MgZn7Se8 (F-43m), B on Mg's site, an ordered alloy by HSE06 hybrid DFT => B–Se nearest-neighbour bond length for charge +1 2.12 Å, displacement of B from the lattice site in charge state +1 0.00 Å